First-principles data

1. YSc2Sb3 (I4/mmm): r²SCAN+rVV10 K0 69 GPa
2. TlRuF5 (thallium ruthenium fluoride) (No. 15): r²SCAN hole effective mass along the c axis 3.1 m_0, hole mass along the b-axis 9.1 m_0, mh* normal to the bc plane 44 m_0
3. La6In2CO (No. 225): r²SCAN oxygen electric field gradient (Vzz) 0.00 ×10²¹ V/m²
4. YPd5Au2 (Pbam): r²SCAN optical absorption per unit volume of a small spherical particle in water between 400 and 700 nm 17 μm²/μm³, optical absorption per unit volume of a small spherical particle in water between 700 and 1350 nm 4.5 μm²/μm³
5. Li2AlVO4 (lithium aluminum vanadium oxide) (No. 2): r²SCAN+U hole mass 2° off [011] 5.5 m_0, hole mass 6° off [11−1] 29 m_0
6. CrZrF6 (I4/mmm): r²SCAN+U average QTAIM charge of Cr 1.67 e, average QTAIM charge of Zr 2.90 e, average QTAIM charge of F -0.76 e
7. NiIrF6 (R-3): r²SCAN+U total magnetic moment per atom 0.38 μB/atom
8. Ba7Pt(BO3)6 (No. 148): r²SCAN electron occupation of the 2p subshell per oxygen atom 5.1, centre of gravity of the occupied O 2p states with respect to the top of the valence band -2.39 eV
9. BaZr(AsO4)2 (C2/m): HSE06 computed minimum direct band gap 5.73 eV, computed band-gap energy (incl. SOC) 5.73 eV
10. Ti-Rh-Ir compound Ti2Rh9Ir (No. 123): r²SCAN K0 268 GPa
11. PdSiSe (No. 29): r²SCAN Pugh ratio (K/G) 1.89, longitudinal speed of sound 5.45 km s⁻¹, transverse sound velocity 3.04 km s⁻¹, average sound velocity 3.38 km s⁻¹, θD 385 K, minimal lattice thermal conductivity (k_min) 0.94 W/m·K
12. Re-Al compound ReAl12 (No. 204): r²SCAN V/N 16.1 Å³/atom